Computed values

O2_ad → 2 O_ad on Rh(111) with a preadsorbed Cl layer of 6.0 atoms nm⁻², surface cell area 1.01 nm² by optB88-vdW//rev-vdW-DF2 (remark: the same calculation in rev-vdW-DF2 missed its lab check on clean surfaces' barriers) -> activation barrier from the adsorbed reactant 0.26 eV, reverse activation barrier from the separately adsorbed products 2.31 eV, energy of the transition state less that on the clean surface, both relative to the gas 0.58 eV
splitting of chemisorbed SiClN(CH3)2 into adsorbed SiN(CH3)2 and a chlorine adatom on Si-terminated WSi2(112) with the tetragonal structure by rev-vdW-DF2 (remark: this method missed its lab check) -> activation barrier from the adsorbed reactant 0.41 eV
reaction Ta(N(CH3)2)2* → Ta(N(CH3)2)* + N(CH3)2* on Al-terminated Al3Ta(110) by RPBE//rev-vdW-DF2 -> activation barrier from the adsorbed reactant 0.81 eV
reaction AlH3(N(CH3)3)* → AlH2(N(CH3)3)* + H* on Al/Sc-terminated Al3Sc(111) precovered with 6.9 Cl per nm², surface cell area 1.16 nm² by rev-vdW-DF2 (remark: this method missed its lab check on clean surfaces' barriers; an adsorbed state may be short-lived; it may split as it lands) -> activation barrier from the adsorbed reactant 0.25 eV